crystal  case  theory  remark  Si-Cl bond length in the transition state (breaking bond) [Å]  TS imaginary mode frequency with a frozen slab (absolute value) [cm-1]  q_ads(TS), net Bader charge [e]  ZPE difference between transition state and initial state [eV]
bond scission in SiCl3N(CH3)2* yielding SiCl2N(CH3)2* + Cl* on Si-terminated HfSi(210) (axes chosen so that b < c < a)  -  rev-vdW-DF2  -  2.12  60  -0.30  -0.01
the reaction SiHCl3* → SiHCl2* + Cl* on Ni-terminated δ-Ni2Si(100) (axes b < a < c) precovered with 13.4 Si per nm²  1.05 nm² cell  rev-vdW-DF2  -  2.15  77  -0.28  -0.01
surface reaction SiCl4_ad → SiCl3_ad + Cl_ad on Si-terminated NbSi2(10-12) in the presence of 16.3 coadsorbed F per nm²  1.53 nm² cell  rev-vdW-DF2  the layer has a lower arrangement that the search missed; the barrier may be too high, as the path starts above the reactants' lowest state; the surface itself rearranges; counts from the reactant's rearranged layer; the top may be too high, as its layer is in a higher form than the reactant's; may include a further rebuilding of the surface  2.42  68  -0.24  -0.01
reaction SiH3Cl* → SiH3* + Cl* on Si-terminated PtSi(011) (axes b < a < c) precovered with 6.3 Cl per nm²  1.58 nm² cell  rev-vdW-DF2  the surface itself rearranges  2.38  200  -0.05  -0.01
surface reaction SiCl2I_ads → SiClI_ads + Cl_ads on NiSi(010) terminated by both Ni and Si atoms (axis convention b < a < c)  -  rev-vdW-DF2  -  2.67  27  -0.46  -0.03